Simulation summary

fourth transition state in the aqueous cleavage of the Si-N bond of Si(OSiH3)3-NHSiH3 (a cluster model of silicon oxynitride) by water, 3 further explicit waters, in pure water, associative path; at this point: Si-N breaks | ωB97M-V/SMD//B3LYP-D4 | Si-N Wiberg bond order (bond to the leaving group) 0.19 | intrinsic atomic orbital charge on the central Si 1.88 e | intrinsic atomic orbital charge on the leaving N -0.97 e
second transition state in the aqueous cleavage of the Si-N bond of SiF-NH at a corner of the cage Si4(NH)6, whose other corners bear H (a cluster model of silicon nitride) by HF, 3 further explicit waters, etchant at 1 mol/L, associative path; at this point: Si-N breaks | ωB97M-V/SMD//B3LYP-D4 | Si-N Wiberg bond order (bond to the leaving group) 0.19 | intrinsic atomic orbital charge on the central Si 1.90 e | intrinsic atomic orbital charge on the leaving N -0.99 e
third intermediate in the aqueous cleavage of the Si-N bond of Si(NH2)2(OH)-N(SiH3)2 (a cluster model of silicon nitride) by acid hydrolysis with H3O⁺, 3 further explicit waters, etchant at 1 mol/L, associative path; at this point: adduct | ωB97M-V/SMD//B3LYP-D4 | Si-N Wiberg bond order (bond to the leaving group) 0.63 | intrinsic atomic orbital charge on the central Si 1.75 e | intrinsic atomic orbital charge on the leaving N -1.33 e
second transition structure along the aqueous pathway for HF-facilitated Si–N scission by water in silicon nitride modeled as a Si(NH2)3-NH2 cluster, 3 further explicit waters, etchant at 1 mol/L, associative path; at this point: 2 H transfers | ωB97M-V/SMD//B3LYP-D4 | Si-N Wiberg bond order (bond to the leaving group) 0.43 | intrinsic atomic orbital charge on the central Si 1.71 e | intrinsic atomic orbital charge on the leaving N -0.77 e
second intermediate in the aqueous cleavage of the Si-N bond of Si(NH2)2(OH)-NHSiH3 (a cluster model of silicon nitride) by F⁻ with NH4⁺, 3 further explicit waters, etchant at 1 mol/L, its parts already together, associative path; at this point: adduct | ωB97M-V/SMD//B3LYP-D4 | Si-N Wiberg bond order (bond to the leaving group) 0.75 | intrinsic atomic orbital charge on the central Si 1.80 e | intrinsic atomic orbital charge on the leaving N -1.19 e | Si-F Wiberg bond order (new bond) 0.48
third intermediate in the aqueous cleavage of the Si-N bond of Si(NH2)2F-NHSiH3 (a cluster model of silicon nitride) by F⁻, 2 further explicit waters, etchant at 1 mol/L, associative path; at this point: adduct | ωB97M-V/SMD//B3LYP-D4 | Si-N Wiberg bond order (bond to the leaving group) 0.61 | intrinsic atomic orbital charge on the central Si 1.82 e | intrinsic atomic orbital charge on the leaving N -1.20 e | Si-O Wiberg bond order (new bond) 0.57
third transition state in the aqueous cleavage of the Si-N bond of Si(NH2)F2-N(SiH3)2 (a cluster model of silicon nitride) by F⁻, 3 further explicit waters, etchant at 1 mol/L, associative path; at this point: H transfer | ωB97M-V/SMD//B3LYP-D4 | Si-N Wiberg bond order (bond to the leaving group) 0.45 | intrinsic atomic orbital charge on the central Si 1.89 e | intrinsic atomic orbital charge on the leaving N -1.18 e
the sixth transition state in the aqueous cleavage of the Si-N bond of Si(NH2)2F-NHSiH3 (a cluster model of silicon nitride) by H3PO4, 1 further explicit water, etchant at 1 mol/L, associative path; at this point: Si-N breaks | ωB97M-V/SMD//B3LYP-D4 | Si-N Wiberg bond order (bond to the leaving group) 0.06 | intrinsic atomic orbital charge on the central Si 1.89 e | intrinsic atomic orbital charge on the leaving N -1.02 e
first intermediate in the aqueous cleavage of the Si-N bond of SiH(NH2)2-NHSiH3 (a cluster model of hydrogen-rich nitride or polysilazane) by HF with H3O⁺, 3 further explicit waters, etchant at 1 mol/L, its parts already together, associative path; at this point: adduct | ωB97M-V/SMD//B3LYP-D4 | Si-N Wiberg bond order (bond to the leaving group) 0.83 | intrinsic atomic orbital charge on the central Si 1.57 e | intrinsic atomic orbital charge on the leaving N -1.17 e | Si-F Wiberg bond order (new bond) 0.48
the third intermediate in the aqueous cleavage of the Si-N bond of Si(OH)3-NH2 (a cluster model of silicon nitride) by OH⁻, 1 further explicit water, etchant at 1 mol/L, associative path; at this point: adduct | ωB97M-V/SMD//B3LYP-D4 | Si-N Wiberg bond order (bond to the leaving group) 0.33 | intrinsic atomic orbital charge on the central Si 1.81 e | intrinsic atomic orbital charge on the leaving N -0.77 e
the third transition state in the aqueous cleavage of the Si-N bond of Si(NHSiH3)(OSiH3)(OH)-NHSiH3 (a cluster model of silicon oxynitride) by acid hydrolysis with H3O⁺, 3 further explicit waters, etchant at 1 mol/L, associative path; at this point: H transfer | ωB97M-V/SMD//B3LYP-D4 | Si-N Wiberg bond order (bond to the leaving group) 0.40 | intrinsic atomic orbital charge on the central Si 1.81 e | intrinsic atomic orbital charge on the leaving N -0.93 e
third intermediate in the aqueous cleavage of the Si-N bond of Si(NH2)F2-NH2 (a cluster model of silicon nitride) by H3PO4, 3 further explicit waters, etchant at 1 mol/L, associative path; at this point: adduct | ωB97M-V/SMD//B3LYP-D4 | Si-N Wiberg bond order (bond to the leaving group) 0.44 | intrinsic atomic orbital charge on the central Si 1.91 e | intrinsic atomic orbital charge on the leaving N -0.78 e | Si-O Wiberg bond order (new bond) 0.61
fourth intermediate in the aqueous cleavage of the Si-N bond of Si(NH2)3-N(SiH3)2 (a cluster model of silicon nitride) by H3PO4, 3 further explicit waters, etchant at 1 mol/L, associative path; at this point: adduct | ωB97M-V/SMD//B3LYP-D4 | Si-N Wiberg bond order (bond to the leaving group) 0.62 | intrinsic atomic orbital charge on the central Si 1.72 e | intrinsic atomic orbital charge on the leaving N -1.32 e
the second intermediate in the aqueous cleavage of the Si-N bond of Si(OSiH3)3-NHSiH3 (a cluster model of silicon oxynitride) by water, 3 further explicit waters, in pure water, associative path; at this point: adduct | ωB97M-V/SMD//B3LYP-D4 | Si-N Wiberg bond order (bond to the leaving group) 0.67 | intrinsic atomic orbital charge on the central Si 1.81 e | intrinsic atomic orbital charge on the leaving N -1.14 e
second transition state in the aqueous cleavage of the Si-N bond of Si(NHSiH3)3-NH2 (a cluster model of silicon nitride) by water (helped by acetic acid), 3 further explicit waters, etchant at 1 mol/L, associative path; at this point: H transfer | ωB97M-V/SMD//B3LYP-D4 | Si-N Wiberg bond order (bond to the leaving group) 0.39 | intrinsic atomic orbital charge on the central Si 1.71 e | intrinsic atomic orbital charge on the leaving N -0.76 e
fourth intermediate in the aqueous cleavage of the Si-N bond of Si(NH2)2F-NHSiH3 (a cluster model of silicon nitride) by water (helped by H3PO4), 3 further explicit waters, etchant at 1 mol/L, associative path; at this point: adduct | ωB97M-V/SMD//B3LYP-D4 | Si-N Wiberg bond order (bond to the leaving group) 0.62 | intrinsic atomic orbital charge on the central Si 1.79 e | intrinsic atomic orbital charge on the leaving N -1.15 e
first transition state in the aqueous cleavage of the Si-N bond of Si(OH)3-NHSi(CH3)3 (a cluster model of SiCN) by acid hydrolysis with H3O⁺, 3 further explicit waters, etchant at 1 mol/L, associative path; at this point: Si-O forms | ωB97M-V/SMD//B3LYP-D4 (remark: the vibrations don't confirm a saddle) | Si-N Wiberg bond order (bond to the leaving group) 0.54 | intrinsic atomic orbital charge on the central Si 1.88 e | intrinsic atomic orbital charge on the leaving N -0.93 e | Si-O Wiberg bond order (forming bond) 0.17
the second transition state in the aqueous cleavage of the Si-N bond of Si(NH2)2F-NHSiH3 (a cluster model of silicon nitride) by HF2⁻, 1 further explicit water, etchant at 1 mol/L, associative path; at this point: 2 H transfers | ωB97M-V/SMD//B3LYP-D4 | Si-N Wiberg bond order (bond to the leaving group) 0.72 | intrinsic atomic orbital charge on the central Si 1.84 e | intrinsic atomic orbital charge on the leaving N -1.19 e
first transition state in the aqueous cleavage of the Si-N bond of Si(NH2)-NH at a corner of the cage Si4(NH)6, whose other corners bear H (a cluster model of silicon nitride) by water, 3 further explicit waters, in pure water, associative path; at this point: Si-O forms and H transfer | ωB97M-V/SMD//B3LYP-D4 | Si-N Wiberg bond order (bond to the leaving group) 0.53 | intrinsic atomic orbital charge on the central Si 1.71 e | intrinsic atomic orbital charge on the leaving N -0.95 e | Si-O Wiberg bond order (forming bond) 0.15
second transition state in the aqueous cleavage of the Si-N bond of Si(NHSiH3)3-NH2 (a cluster model of silicon nitride) by HO2⁻ (keeping its O-O bond), 3 further explicit waters, etchant at 1 mol/L, associative path; at this point: H transfer | ωB97M-V/SMD//B3LYP-D4 | Si-N Wiberg bond order (bond to the leaving group) 0.59 | intrinsic atomic orbital charge on the central Si 1.70 e | intrinsic atomic orbital charge on the leaving N -0.86 e
fourth intermediate in the aqueous cleavage of the Si-N bond of Si(NH2)F2-N(SiH3)2 (a cluster model of silicon nitride) by HF with H3O⁺, 3 further explicit waters, etchant at 1 mol/L, its parts already together, associative path; at this point: adduct | ωB97M-V/SMD//B3LYP-D4 | Si-N Wiberg bond order (bond to the leaving group) 0.44 | intrinsic atomic orbital charge on the central Si 1.91 e | intrinsic atomic orbital charge on the leaving N -1.08 e | Si-O Wiberg bond order (new bond) 0.54
transition state in the aqueous cleavage of the Si-N bond of Si(CH3)3-NHSiH3 (a cluster model of SiCN) by HF with H3O⁺, 3 further explicit waters, etchant at 1 mol/L, its parts already together, direct path with no adduct; at this point: Si-F forms, Si-N breaks and H transfer | ωB97M-V/SMD//B3LYP-D4 | Si-N Wiberg bond order (bond to the leaving group) 0.50 | intrinsic atomic orbital charge on the central Si 1.48 e | intrinsic atomic orbital charge on the leaving N -0.92 e | Si-F Wiberg bond order (forming bond) 0.12
third transition state in the aqueous cleavage of the Si-N bond of SiF3-NHSiH3 (a cluster model of silicon nitride) by OH⁻ with N(CH3)4⁺, 3 further explicit waters, etchant at 1 mol/L, its parts already together, associative path; at this point: H transfer | ωB97M-V/SMD//B3LYP-D4 | Si-N Wiberg bond order (bond to the leaving group) 0.39 | intrinsic atomic orbital charge on the central Si 1.97 e | intrinsic atomic orbital charge on the leaving N -0.94 e
fourth transition state in the aqueous cleavage of the Si-N bond of Si(NH2)2F-NHSiH3 (a cluster model of silicon nitride) by acid hydrolysis with H3O⁺, 6 further explicit waters, etchant at 1 mol/L, associative path; at this point: Si-O forms | ωB97M-V/SMD//B3LYP-D4 | Si-N Wiberg bond order (bond to the leaving group) 0.71 | intrinsic atomic orbital charge on the central Si 1.82 e | intrinsic atomic orbital charge on the leaving N -1.20 e | Si-O Wiberg bond order (forming bond) 0.18